Computed values

When the reaction O-ZnCl* + Sb(SiMe3)3 → O-Zn(Sb(SiMe3)2)* + SiMe3Cl (ligand swap with a co-reactant; following O-H* + ZnCl2 → O-ZnCl* + HCl; the grafted Zn is bonded to one O and one OH of the surface) on α-cristobalite SiO2(101) with 4.9 single silanols per nm² (1.63 nm² cell) is calculated with ωB97M-V//r2SCAN+rVV10 (remark: not checked against measurements), the adsorption energy before reaction (negative if bound) is -1.59 eV, the E(separated products) − E(separated reactants) is -0.67 eV, the best-site reaction energy including product desorption, from separated reactants to separated products (best of the sites found) is -0.76 eV, the E_rxn with the gaseous product still adsorbed, relative to the separated reactants is -1.29 eV and the product desorption energy is 0.62 eV. When the etch step (*Ge)2(*GeBr)GeBr + H2O(g) → (*Ge)2(*GeBr)Ge(OH) + HBr(g) (H2O replacing Br) on Ge(100)(2×1) with two Br atoms per dimer (one on each Ge) (1.28 nm² slab model) is calculated with rev-vdW-DF2//r2SCAN+rVV10 (remark: not checked against measurements), the reactant adsorption energy (negative if bound) is -0.46 eV, the net energy change from isolated reactants to isolated products is 0.72 eV, the energy of reaction from infinitely separated reactants to surface-bound products prior to desorption is 0.43 eV and the desorption energy of the gas-phase product is 0.29 eV. We ran RPBE//r2SCAN+rVV10 on the reaction Si4H10(g) → Si2H5* + Si2H5* (dissociative adsorption; the two halves go to the two atoms of one dimer) at whichever two nearby dimer atoms give the lowest path (bare Si and bare Si) on clean Si(001)-2x1 (lateral cell area of 2.36 nm²) (remark: not checked against measurements) and found that its adsorption energy before reaction (negative if bound) is 0.18 eV, its ΔE_rxn from the separated reactants to the product is -1.48 eV and its ΔE_rxn from the separated reactants to the product, at the most favourable site found is -1.52 eV. When the etch step (*N)2SiF2 + ClF3(g) → (*N)SiF3 + *N(ClF2) (ClF3 breaking the Si-N back bond; once the site has reacted with 1 HF) on a-Si3N4 with coverages of 4.3 nm⁻² for F and 4.3 nm⁻² for NH (site: Si, initial bonds: F 1.58 Å, F 1.58 Å, N 1.72 Å, N 1.74 Å, bond broken: 1.72 Å, cell area: 1.16 nm²) is calculated with rev-vdW-DF2//r2SCAN+rVV10 (remark: not checked against measurements; one patch of a glass that a learned potential made; one site of one small amorphous model; the surface is metastable, as it has a lower form), the reactant adsorption energy (negative if bound) is -0.65 eV and the reaction energy ΔE at the best site identified (product minus isolated reactants) is -2.30 eV.